clean (111) surface of copper, reaction C2H5S* + H2O → EtSH + OH* at a full inhibitor layer of ethanethiol (bound by EtSH → C2H5S* + ½ H2; 6.1 per nm²), 1.48 nm² of surface per supercell
functional: r2SCAN+rVV10
dTS(H–S) of the bond formed in the reaction: 1.46 angstrom
O–H separation at the saddle point for the bond that breaks: 1.44 angstrom
smallest of the 3 scissile sulfur–copper bond distances at the transition state: 2.39 angstrom
longest of the 3 scissile S–Cu bond lengths in the TS geometry: 3.44 angstrom
lower bound on ν_imag of the transition state: 201 1/cm
zero-point vibrational energy (ZPVE) correction to the transition-state energy vs separated reactants: -0.02 eV

OH-terminated amorphous HfO₂ (6.7 OH nm⁻²), reaction C6H13S* + H2O → HexSH + OH* at a full inhibitor layer of hexanethiol (bound by HexSH + OH* → C6H13S* + H2O; 4.2 per nm²), 1.19 nm² of surface per supercell
functional: r2SCAN+rVV10
remark: one patch of a glass that a learned potential made
dTS(H–S) of the bond formed in the reaction: 1.40 angstrom
dTS(O–Hf) of the bond formed in the reaction: 2.15 angstrom
O–H separation at the saddle point for the bond that breaks: 1.61 angstrom
shorter of the two scissile sulfur–hafnium bond distances at the transition state: 2.75 angstrom
sulfur–hafnium distance in the transition state for the longer of the two such bonds broken in the reaction: 2.89 angstrom
lower bound on ν_imag of the transition state: 290 1/cm